Calculated properties

Q: What does DFT-r2SCAN give for V5Zn [Cmmm] (at the lattice parameters of V5Au)?
A: The average distance from each atom to its closest neighbor is 2.511 Å and the average nearest-neighbor distance at the 14-coordinate Zn site is 2.822 Å.